compound & system & functional & r(N-Si), bond formed, in the product geometry [Å] & r(N-C), bond formed, in the product geometry [Å] \\
\hline
otherwise H-terminated 4H-SiC(000$\bar{1}$) with bilayer steps & reaction N2(g) → N2* (addition to dangling bonds; one N atom bonds to each site) at an atom of a step's edge and a top atom bonded to it (bare Si and bare C), periodic surface cell, 2.62 nm² & r2SCAN+rVV10 & 1.90 & 1.53 \\